Experimentally, unstrained LaAlO3 (perovskite, R-3c) has a band gap of 5.6 eV.
Q: What does r2SCAN give for rhombohedral LAO (biaxial ε<sub>∥</sub> = -1%, (10-10) plane)?
A: The calculated smallest direct gap is 4.182 eV.

Task: estimate the PBEsol result for MnCo<sub>2</sub>Al<sub>4</sub> (R-3m).
Answer: total magnetic moment per atom 0.44 Bohr magnetons per atom

Q: What does SevenNet-l3i5 (machine-learned potential) give for NbMoCo8Al2 (P3m1)?
A: The average volume per atom is 12.2 Å^3/atom.

In the lab, HfN (Fm-3m) shows a bulk modulus of 260 GPa.
Task: estimate the PBEsol result for zinc blende hafnium mononitride.
Answer: bulk modulus B<sub>0</sub> 208 GPa

Task: estimate the SevenNet-0 (machine-learned potential) result for Na<sub>2</sub>SiSe<sub>3</sub> (Cmc2<sub>1</sub>) (remark: without LO-TO splitting).
Answer: ω<sub>max</sub>(Γ) 439 1/cm

Task: estimate the PET-OMat-S (machine-learned potential) result for MgIrSn<sub>2</sub> (Cmcm).
Answer: softest optical mode frequency at q = 0 (negative if unstable) 72.34 1/cm

Task: estimate the HSE06+D3(BJ) result for C<sub>3</sub>H<sub>5</sub>NSe<sub>2</sub> (P-1).
Answer: softest optical mode frequency at q = 0 (negative if unstable) 34.97 1/cm

Task: estimate the HSE06 result for Mg<sub>2</sub>Pt<sub>9</sub>Ru (P4/mmm).
Answer: bulk modulus B<sub>0</sub> 232 GPa

Task: estimate the r2SCAN result for hexagonal-diamond Ge (P63/mmc) (+4.5% biaxial strain in the (11-20) plane, other dimensions held).
Answer: elastic strain energy 46.03 meV atom⁻¹ and ⟨σ<sub>∥</sub>⟩ (tension positive) 6.694 GPa

Q: What does TASK give for Co6PtGe4 (P3m1) (+3% biaxial strain in the (0001) plane)?
A: The total magnetic moment per atom is 0.74 Bohr magnetons per atom.

Q: What does PET-OMat-S (machine-learned potential) give for Ba<sub>4</sub>AgP (P2/m)?
A: The Hill-averaged shear modulus G<sub>H</sub> is 4.54 GPa, the Young's modulus (Voigt–Reuss–Hill average) is 11.98 GPa, the ν<sub>VRH</sub> is 0.320, the aggregate compressional wave velocity V<sub>P</sub> is 2.152 km s⁻¹, the shear sound speed (polycrystalline) is 1.108 km s⁻¹ and the Debye temperature from elastic constants is 99.28 K.

Q: What does HSE06 give for BeP<sub>2</sub> (beryllium diphosphide) (P2<sub>1</sub>/c)?
A: The shortest bond length from Be to its first coordination sphere is 2.121 Å and the longest Be–X distance (X = first-shell neighbor) is 2.224 Å.